Al(CH3)F2 adsorbate on Mo(321) by detailed balance with unit sticking on RPBE//rev-vdW-DF2 (remark: the same calculation in rev-vdW-DF2 missed its lab check on binding energies) → desorption rate constant at 200 °C, log10(k/s⁻¹) 1.2, desorption rate constant at 300 °C, log10(k/s⁻¹) 4.0, desorption rate constant at 400 °C, log10(k/s⁻¹) 5.9
BH3 adsorbate on Co(0001) by detailed balance with unit sticking on RPBE//rev-vdW-DF2 (remark: the same calculation in rev-vdW-DF2 missed its lab check on binding energies) → desorption rate constant at 200 °C, log10(k/s⁻¹) -0.7, desorption rate constant at 300 °C, log10(k/s⁻¹) 2.3, desorption rate constant at 400 °C, log10(k/s⁻¹) 4.4
SiBr4 adsorbed on Si-terminated TiSi(210) (axes b < c < a) by detailed balance with unit sticking on optB88-vdW//rev-vdW-DF2 (remark: the same calculation in rev-vdW-DF2 missed its lab check on binding energies) → desorption rate constant at 200 °C, log10(k/s⁻¹) 7.7, desorption rate constant at 300 °C, log10(k/s⁻¹) 9.2, desorption rate constant at 400 °C, log10(k/s⁻¹) 10.1
Rh(acac)(cod) adsorbed on Rh(211), acac: acetylacetonate, cod: 1,5-cyclooctadiene by detailed balance with unit sticking on rev-vdW-DF2 (remark: this method missed its lab check on binding energies) → desorption rate constant at 200 °C, log10(k/s⁻¹) -12.0, desorption rate constant at 300 °C, log10(k/s⁻¹) -6.4, desorption rate constant at 400 °C, log10(k/s⁻¹) -2.6
CH3NH2 adsorbed on Al/Sc-terminated Al3Sc(111) by detailed balance with unit sticking on RPBE//rev-vdW-DF2 (remark: the same calculation in rev-vdW-DF2 missed its lab check on binding energies) → desorption rate constant at 200 °C, log10(k/s⁻¹) 10.2, desorption rate constant at 300 °C, log10(k/s⁻¹) 11.2, desorption rate constant at 400 °C, log10(k/s⁻¹) 11.8
CH3NCH2 on Co/Si-terminated CoSi(100) by detailed balance with unit sticking on RPBE//rev-vdW-DF2 (remark: the same calculation in rev-vdW-DF2 missed its lab check on binding energies) → desorption rate constant at 200 °C, log10(k/s⁻¹) 9.4, desorption rate constant at 300 °C, log10(k/s⁻¹) 10.9, desorption rate constant at 400 °C, log10(k/s⁻¹) 11.9
HCHO on Ni/Si-terminated NiSi(111) by detailed balance with unit sticking on RPBE//rev-vdW-DF2 (remark: the same calculation in rev-vdW-DF2 missed its lab check on binding energies) → desorption rate constant at 200 °C, log10(k/s⁻¹) 1.2, desorption rate constant at 300 °C, log10(k/s⁻¹) 3.9, desorption rate constant at 400 °C, log10(k/s⁻¹) 5.9
CH3CHCH2 adsorbed on the N-terminated (10-11) surface of ε-TaN by detailed balance with unit sticking on optB88-vdW//rev-vdW-DF2 (remark: the same calculation in rev-vdW-DF2 missed its lab check on binding energies) → desorption rate constant at 200 °C, log10(k/s⁻¹) -3.3, desorption rate constant at 300 °C, log10(k/s⁻¹) 0.4, desorption rate constant at 400 °C, log10(k/s⁻¹) 3.0
Al(C2H5)Cl2 adsorbed on Al-terminated Al3Ti(110) by detailed balance with unit sticking on rev-vdW-DF2 (remark: this method missed its lab check on binding energies) → desorption rate constant at 200 °C, log10(k/s⁻¹) -1.3, desorption rate constant at 300 °C, log10(k/s⁻¹) 2.0, desorption rate constant at 400 °C, log10(k/s⁻¹) 4.2
Si-terminated IrSi(011) slab (axes b < a < c) carrying adsorbed CH3OH by detailed balance with unit sticking on r2SCAN+rVV10//rev-vdW-DF2 (remark: the same calculation in rev-vdW-DF2 missed its lab check on binding energies) → desorption rate constant at 200 °C, log10(k/s⁻¹) 4.4, desorption rate constant at 300 °C, log10(k/s⁻¹) 6.4, desorption rate constant at 400 °C, log10(k/s⁻¹) 7.8
surface-bound I2 on aluminum-terminated Al3Ta(110) by detailed balance with unit sticking on RPBE//rev-vdW-DF2 (remark: the same calculation in rev-vdW-DF2 missed its lab check on binding energies; some starts fell apart, so it may be short-lived) → desorption rate constant at 200 °C, log10(k/s⁻¹) 5.0, desorption rate constant at 300 °C, log10(k/s⁻¹) 6.7, desorption rate constant at 400 °C, log10(k/s⁻¹) 8.0
SiCl4/RhSi(011) (MnP-type, Si-terminated, axes b < a < c) by detailed balance with unit sticking on r2SCAN+rVV10//rev-vdW-DF2 (remark: the same calculation in rev-vdW-DF2 missed its lab check on binding energies) → desorption rate constant at 200 °C, log10(k/s⁻¹) 10.9, desorption rate constant at 300 °C, log10(k/s⁻¹) 11.6, desorption rate constant at 400 °C, log10(k/s⁻¹) 12.1